hybrid DFT (HSE06) run on HfZrO4 (Pc), W on Hf's site next to a vacancy of O, polar orthorhombic phase, Hf and Zr in alternate (001) planes, charge -1, spin 1/2, on the O site with 1 Hf and 2 Zr at a mean 2.11 Å, about C1 symmetry, nucleus: Hf with 7 O at 2.04 to 2.25 Å, 3.43 Å from the atom with the most spin (remark: this charge is never the stable one; the ground state is unsure) finished: spin density integrated over the atom's Voronoi cell = 0.003 electrons, integrated d spin density inside the atomic PAW sphere = 0.001 electrons
hybrid DFT (HSE06) run on monoclinic hafnium dioxide, La dopant on a Hf site complexed with Cu at an interstitial site (La_{Hf}–Cu_{i}), charge -1, spin 1/2, about C1 symmetry, nucleus: Hf with 7 O at 2.03 to 2.29 Å, 4.31 Å from the atom with the most spin (remark: this charge is never the stable one) finished: spin density integrated over the atom's Voronoi cell = 0.019 electrons, s-projected spin magnetization within the atom's PAW sphere = 0.001 electrons, p-projected spin magnetization within the atom's PAW sphere = 0.001 electrons, integrated d spin density inside the atomic PAW sphere = 0.018 electrons
hybrid DFT (HSE06) run on 4H-SiC (P63mc), Mg on Si's site next to interstitial O, 4H polytype, charge +1, spin 1/2, on the quasi-cubic site of Si, about C1 symmetry, nucleus: Si with 4 C at 1.86 to 1.88 Å, 1.86 Å from the atom with the most spin, the lower in isotropic coupling's size of 2 such finished: spin density integrated over the atom's Voronoi cell = 0.002 electrons, s-projected spin magnetization within the atom's PAW sphere = -0.003 electrons, p-projected spin magnetization within the atom's PAW sphere = -0.007 electrons, integrated d spin density inside the atomic PAW sphere = 0.009 electrons
DD-PBE0 on HSE06 geometries run on InP (indium(III) phosphide), Se dopant on a P site complexed with a P-site vacancy (SeP–VP), charge +1, spin 1/2, about C1 symmetry, nucleus: Se with 4 In at 2.67 to 3.10 Å, part of the defect, 6.17 Å from the atom with the most spin (remark: this charge is never the stable one) finished: spin density integrated over the atom's Voronoi cell = 0.017 electrons
DD-PBE0 on HSE06 geometries run on AlN (aluminum nitride), W dopant on an Al site (WAl), charge +2, spin 1/2, about Cs symmetry, nucleus: W with 4 N at 1.90 to 1.96 Å, part of the defect and with the most spin finished: spin density integrated over the atom's Voronoi cell = 0.706 electrons
hybrid DFT (HSE06) run on monoclinic zirconium oxide, Cl dopant on an O site complexed with a Ga dopant on a Zr site (ClO–GaZr), charge -1, spin 1/2, on the O site with 3 Zr at a mean 2.09 Å, about C1 symmetry, nucleus: Zr with 7 O at 2.03 to 2.32 Å, 3.97 Å from the atom with the most spin (remark: this charge is never the stable one) finished: spin density integrated over the atom's Voronoi cell = 0.023 electrons, s-projected spin magnetization within the atom's PAW sphere = 0.002 electrons, integrated d spin density inside the atomic PAW sphere = 0.018 electrons
hybrid DFT (HSE06) run on diamond cubic Si (Fd-3m), Au on Si's site next to Ga on Si's site, charge +1, spin 1/2, about Cs symmetry, nucleus: Si with 4 Si at 2.35 to 2.36 Å, 3.75 Å from the atom with the most spin, mean of 2 alike finished: spin density integrated over the atom's Voronoi cell = 0.030 electrons, s-projected spin magnetization within the atom's PAW sphere = 0.002 electrons, p-projected spin magnetization within the atom's PAW sphere = 0.013 electrons, integrated d spin density inside the atomic PAW sphere = 0.001 electrons
r2SCAN on HSE06 geometries run on alpha-Al2O3 (R-3c), Cl on O's site next to Mg on Al's site, charge +1, spin 1/2, about C1 symmetry, nucleus: Al with 5 O at 1.77 to 2.02 Å and 1 Cl at 2.26 Å, 2.02 Å from the atom with the most spin (remark: this charge is never the stable one) finished: spin density integrated over the atom's Voronoi cell = -0.005 electrons
PBEsol on HSE06 geometries run on Ge (germanium), Cd substitutional (CdGe), at the measured lattice, charge 0, spin 1, about C3v symmetry, nucleus: Ge with 4 Ge at 2.45 Å, 6.12 Å from the atom with the most spin, mean of 6 alike (remark: probably depends on the cell's size; sensitive to the k-mesh) finished: spin density integrated over the atom's Voronoi cell = 0.017 electrons